Within r2SCAN, a (110)-oriented InGa2As3 surface [C2221] (5.5 Å thin film) is found to have a specific surface energy of 0.76 J/m2.
Within HSE06, NbNiSi [Pnma] is found to have a V/N of 13.3 Å³/atom.
a (100)-oriented MnFe7 surface [Cmmm] (6.9 Å thin film) was studied in HSE12s, where its calculated energy gap equals 0.00 eV.
Within r2SCAN+rVV10, Co2Pt6Ni4Al11Cd [Cm] (remark: not the ground state) is found to have a DOS within ~0.4 eV of E_F of 0.326 states/eV per atom, a spin polarization around the Fermi energy of -6.92 % and a maximum spin magnetic moment on a single atom of 1.535 μB.
CaMgAg5 [I-4m2] was studied in r2SCAN+D3(BJ)-ATM+SOC, where its V/N equals 19.4 Å³/atom.
Li2CdCoN2 [Cm] was studied in HSE06 (remark: doubtful: a missing or small moment may come from starting with too little spin, or none), where its V/N equals 11.2 Å³/atom.
In experiments on TiB2 (P6/mmm), the work function is 3.95 eV (probably effective work function, thermionic emission). Within HSE12s, a (10-11)-oriented AlB2-type titanium diboride surface (12.1 Å thin film) is found to have a workfunction of 4.55 eV.
Within PET-OMat-S (machine-learned potential), Ag2Fe2Rh8Al3Ga [I4/mmm] is found to have a bulk modulus of 184 GPa.
Within r2SCAN+D3(BJ)-ATM, Sb_Sn (site 1 of 2) in NaLiSn2Br6 [R3] (1-in-6 replacement) is found to have a cell spin magnetic moment of 1 μB and a maximum spin magnetic moment on a single atom of 0.435 μB.
a (0001)-oriented Sc3S2 surface [R-3c] (11.7 Å thin film) was studied in mBEEF, where its workfunction equals 4.20 eV.
SmRu2P2 [I4/mmm] was studied in r2SCAN, where its DOS within ~0.4 eV of E_F equals 0.931 states/eV per atom, its spin polarization around the Fermi energy equals 64.80 % and its maximum spin magnetic moment on a single atom equals 5.370 μB.
TaRuO4 [I41md] was studied in LDA, where its net magnetization equals 0.09 μB per atom.